[PBEsol] In₅AlP₃As₃ (space group P1), neutral phosphorus monovacancy (site 3 of 3), 24-atom cell, from the pure elements: defect formation enthalpy ΔHf = 2.5 eV
[r2SCAN+D3(BJ)+SOC] Zn₃S₂Te (space group P6₃mc): calculated Eg = 0.4 eV
[LDA] SnGeO₃ (space group P2₁/c), sheet, 1 layer: ionization energy = 6.0 eV
[PBEsol+DMFT] VCrMnSi(1 1 0) (space group F4̄3m), 6.0 Å film: max. long-lived d moment (PM state) = 2.303 Bohr magnetons, largest instantaneous d-shell moment m_inst = 2.950 Bohr magnetons
[HSE06] Na₄Lu₄Se₅S₃ (space group Cm): E_f = -1.9 eV/atom
[N12] Ti₈Si(1 0 0) (space group I4/mmm), 8.6 Å film: WF = 3.3 eV
[r2SCAN+SOC] Ti₄GaSn (space group P6̄m2), aluminum dopant on a gallium site, 1 in 6 (remark: doubtful: it includes the strain energy of another functional's geometry): energy of substitution = 0.3 eV
[LDA] ZrPtNiPd₃ (space group R3m) (remark: doubtful: the cell and its end members may not have kept one structure): alloy formation enthalpy from the F4̄3m parent compounds ZrPtNi₄ and ZrPtPd₄ = 1.362 meV per atom
[HISS] LaAt3, I substituting for At (2-fold site) in a sheet, 1 in 24: ionization energy = 6.4 eV
[r2SCAN+rVV10] HfCoNiGa (space group F-43m): total magnetic moment per atom = 0.5 μ_B/atom
[B3LYP] MgHg₃S₃Se (space group R3m), neutral antisite magnesium on the mercury sublattice (next to 3 S and 1 Se), 32-atom cell: calculated largest energy gap near the Fermi level = 0.889 eV, calculated energy of the lowest unoccupied state relative to the highest occupied state = 0.889 eV
[HSE06] Zr₂W₂C₃(112̄0) (space group R3̄m), 6.3 Å film (remark: doubtful: it includes the strain energy of another functional's geometry): surface energy = 3.3 J m⁻²
[r2SCAN] La₃W₂N₆ (space group I4/mmm), neutral lanthanum monovacancy (9-fold site), 33-atom cell, from the pure elements: defect formation enthalpy ΔHf = 3.6 eV
[r2SCAN] PdAl2 (space group Fm-3m), Zr substituting for Al, 1 in 16: energy of substitution = 0.7 eV
[PET-OMAD-S (machine-learned potential)] Ga₂AlB₂As₅(112̄0) (space group R3m), 3.7 Å film: surface energy = 0.5 J m⁻²
[r2SCAN] Pt₃AuZn₂ (space group P4/mmm), neutral platinum monovacancy (next to 4 Pt and 8 Zn), 24-atom cell, from the pure elements: defect formation enthalpy ΔHf = 1.2 eV
[r2SCAN] Hf₂TiNi₂(0 0 1) (space group Immm), 4.2 Å film: WF = 3.4 eV
[HSE06] Mg₄SbAsN (space group Cmcm): calculated Eg = 0.0 eV
[HISS] InGeS₃, zinc dopant on an indium site in a sheet, 1 in 8 (remark: doubtful: the k-mesh, or the interpolation on it, may be too coarse): EA = 6.8 eV
[PBEsol] Ba2GeO4 (space group P21/m): E_f = -2.5 eV/atom
[r2SCAN] H₂MnOCl₂ (space group Pnma), phosphorus dopant on an oxygen site, 12.5% P (remark: doubtful: the result may have an error that comes from the set-up or the analysis): largest single-site spin moment (m_max) = 4.372 Bohr magnetons
[PET-MAD-S 1.6 (machine-learned potential)] Li₅CaZn₅Sn (space group Cm): V/N = 18 Å^3/atom
[HSE12] HfVO4 (space group C2/m) (remark: doubtful): calculated largest energy gap near the Fermi level = 3.869 eV
[r2SCAN+SOC] Hf₃AlP (space group Cmcm): near-Fermi-level density of states (DOS, window half-width ≈ 0.4 eV) = 0.600 states/eV per atom